{"formula": "As1 Cd1 In1 S1", "sg": "R3m", "case": "(11-20) slab, 10.6 Å film", "xc": "EV93", "ionisation energy [eV]": 5.02}
{"formula": "lead tin telluride (PbSn5Te6)", "sg": "C2/m", "case": "(010) slab, 13.4 Å film", "xc": "r2SCAN meta-GGA", "ionisation energy [eV]": 4.66}
{"formula": "ordered AlP0.5As0.25Sb0.25", "sg": "P3m1", "case": "(11-20) slab, 10.0 Å film", "xc": "DFT (PBEsol)", "ionisation energy [eV]": 5.02}
{"formula": "barium antimonide (Ba5Sb4)", "sg": "Cmce", "case": "(001) slab, 18.0 Å film", "xc": "r2SCAN+SOC", "ionisation energy [eV]": 2.51}
{"formula": "Hf3TiS5Se3", "case": "neutral Se vacancy (site 1 of 3) in a sheet, 36-atom cell", "xc": "HSE06 hybrid DFT", "remark": "doubtful", "ionisation energy [eV]": 5.69}
{"formula": "cesium magnesium bromide (CsMgBr3)", "sg": "P6_3/mmc", "case": "(10-10) slab, 19.6 Å film", "xc": "PBEsol+D3(BJ)", "ionisation energy [eV]": 5.62}
{"formula": "iridium antimonide (IrSb2)", "sg": "P2_1/c", "case": "(010) slab, 6.6 Å film", "xc": "TPSS", "ionisation energy [eV]": 4.55}
{"formula": "Sr2LuNbO6 double perovskite", "case": "(010) slab, 8.7 Å film", "xc": "DFT (PBEsol)", "ionisation energy [eV]": 5.64}
{"formula": "Cd2 Mg1 S1 Te2", "sg": "P3m1", "case": "(11-20) slab, 6.6 Å film", "xc": "r2SCAN meta-GGA", "ionisation energy [eV]": 5.85}
{"formula": "Cs2Y2S3Te", "sg": "P3m1", "case": "(11-20) surface, 6.2 Å film", "xc": "DFT (PBEsol)", "ionisation energy [eV]": 3.74}
{"formula": "Ag2HgGeSe4", "sg": "I-42m", "case": "(100) surface, 8.8 Å film", "xc": "r2SCAN+D3(BJ)", "ionisation energy [eV]": 5.81}
{"formula": "Ga1 In2 Se2 Te1", "case": "Va_Ga⁰ (next to 1 In, 2 Se and 1 Te) in a sheet, 36-atom cell", "xc": "HSEsol", "remark": "doubtful", "ionisation energy [eV]": 5.95}
{"formula": "yttrium iodide (YI3)", "sg": "R-3", "case": "ultrathin sheet, 1 layer", "xc": "r2SCAN+rVV10", "ionisation energy [eV]": 6.90}
{"formula": "Se2 Te1", "sg": "C2", "case": "ultrathin sheet, 1 layer", "xc": "rVV10", "ionisation energy [eV]": 5.53}
{"formula": "Mo3 S2 Se4", "case": "ultrathin sheet", "xc": "DFT (PBEsol)", "remark": "doubtful", "ionisation energy [eV]": 5.32}
{"formula": "indium copper oxide (InCu3O2)", "sg": "Cmce", "case": "(010) slab, 11.0 Å film", "xc": "DFT (PBEsol)", "ionisation energy [eV]": 4.80}